{"formula": "a-InGaZnO (In:Ga:Zn = 5:1:6)", "case": "In atom (bonded to 6 O; 2.66 Å from the defect) at interstitial H (charge +1; as a hydroxyl; nearest metals In at 2.6 Å, In at 2.7 Å, In at 2.7 Å, Zn at 2.9 Å and Ga at 2.9 Å)", "xc": "DFT (r2SCAN)", "remark": "such values missed their lab check, which had only other elements; a learned potential made the glass; includes a lasting rearrangement of the glass", "quadrupole coupling C_Q of ¹¹⁵In [MHz]": 284, "field-gradient asymmetry η": 0.87}
{"formula": "clean TiC(100) surface", "case": "ordered monolayer of the carboxylic acid C13H26O2 (R-COOH → RCOO* + ½ H2, R = dodecyl), Γ = 3.57 molecules nm⁻², 1/cell", "xc": "rev-vdW-DF2", "remark": "this kind of calculation missed its lab check; such changes were mostly too negative", "change in work function on coating [eV]": -0.41}
{"formula": "amorphous Ga2O3", "case": "O atom (bonded to 3 Ga; 2.86 Å from the defect) at an O vacancy (charge 0; the missing O was bonded to 3 Ga; nearest metals Ga at 1.6 Å, Ga at 1.7 Å, Ga at 1.8 Å, Ga at 3.2 Å and Ga at 3.4 Å)", "xc": "LAK on r2SCAN geometries", "remark": "such values missed their lab check; a learned potential made the glass", "quadrupole coupling C_Q of ¹⁷O [MHz]": 3.99}
{"formula": "the gas-phase protolysis AlF3 + CH3C(O)OH → Al(CH3C(O)O)F2 + HF", "xc": "ωB97X-D3(BJ)", "reaction entropy at 298 K and 1 bar [J/(mol K)]": -28.3, "zero-point contribution to the reaction enthalpy [kJ/mol]": -6.3}
{"formula": "reaction Ru(hfac)2(CO)2* → Ru(hfac)2(CO)* + CO* on Ru(0001) precovered with 0.6 hfac per nm²", "case": "1.59 nm² cell, hfac: hexafluoroacetylacetonate", "xc": "optB88-vdW//rev-vdW-DF2", "remark": "the same calculation in rev-vdW-DF2 missed its lab check on clean surfaces' barriers", "energy of the transition state less that on the clean surface, both relative to the gas [eV]": -0.19}
{"formula": "interstitial C near the interface of Al2O3 on 4H-SiC(0001)", "case": "1.0 Å into the amorphous Al2O3 from interface 1, the Si face, (0001), of 4H-SiC against Al2O3, bonded to 1 O + 1 Si at charge +2, bonded to 1 Al + 1 H + 1 O + 1 Si at charge -2", "xc": "HISS", "remark": "one site in one model; includes a wider rearrangement of the stack; the defect moves or rebonds away from this site; not converged with the cell's size; the same calculation in HSE06 missed its lab check", "transition level above valence band of 4H-SiC (-1/-2) [eV]": 3.28}
{"formula": "gas-phase reaction Ta(N(CH3)2)5 + SiH3OH → Ta(N(CH3)2)4(OSiH3) + HN(CH3)2", "case": "second reactant: a molecular model of a lone silanol, in its smallest model; surface modeled: silica", "xc": "ωB97X-D3(BJ)", "reaction entropy at 298 K and 1 bar [J/(mol K)]": 25.3, "zero-point contribution to the reaction enthalpy [kJ/mol]": 4.0}
{"formula": "B3 aluminum phosphide", "case": "Pt interstitial", "xc": "r2SCAN with HSE06 band edges", "remark": "a lower state may be missing", "zero phonon line (electron capture at charge +1) [eV]": 1.65, "relaxation energy (electron capture at charge +1) [eV]": 0.30, "mean phonon energy (electron capture at charge +1) [meV]": 41, "lower bound on the Huang Rhys factor (electron capture at charge +1)": 7.4, "classical barrier to nonradiative capture (electron capture at charge +1) [eV]": 1.49, "emission width at 300 K (electron capture at charge +1) [eV]": 0.32}
{"formula": "Cu", "sg": "Fm-3m", "case": "cleavage through a sheet of Y on Cu sites in the (100) plane, 3.92 Y per nm² or 1 per 4 primitive cells of the plane, neutral cell, cut between atomic planes 1.79 Å apart", "xc": "r2SCAN+rVV10 on r2SCAN geometries", "remark": "the same calculation in r2SCAN missed its lab check", "change in the relaxed work of separation per Y atom (its segregation energy from the crystal to the new surface, negative if it embrittles) [eV]": -2.17, "relative change in the relaxed work of separation (from the pure crystal's) [%]": -33.4}
{"formula": "unsupported 6-cation-layer ZrO2 (110) slab cleaved from the tetragonal P42/nmc phase", "case": "H2O adsorbed on both surfaces at 3 per 26 Å² each, indexed to lattice parameters 3.6, 3.6 and 5.2 Å", "xc": "one-shot HSE06 on r2SCAN+rVV10 orbitals and geometries", "remark": "the same calculation in r2SCAN+rVV10 missed its lab check; the bare film is only metastable", "energy change from the bare film (per H2O taken up, negative if favorable) [eV]": -1.183}
{"formula": "bulk solid phase of LaCl3", "sg": "P63/m", "case": "etch reaction LaCl3(s) + 2 N2H4(g) → LaCl3(N2H4)2(g)", "xc": "ωB97M-V//r2SCAN+rVV10", "remark": "only r2SCAN+rVV10 has a lab check's verdict", "overall reaction energy per atom removed [eV]": 1.16}
{"formula": "HfSiO4", "sg": "I41/amd", "case": "Al on Si's site next to F on O's site, charge -1, spin 1/2, about Cs symmetry, nucleus: O with 1 Si at 1.60 Å and 2 Hf at 2.18 to 2.19 Å, 2.18 Å from the atom with the most spin, mean of 2 alike", "xc": "hybrid DFT (HSE06)", "remark": "this charge is never the stable one", "isotropic ¹⁷O hyperfine coupling a [MHz]": 7.66, "axial ¹⁷O hyperfine coupling b (A∥ = a + 2b) [MHz]": -1.76, "net spin on the atom (in its Voronoi cell) [electrons]": 0.047, "net s spin on the atom (in its PAW sphere) [electrons]": -0.001}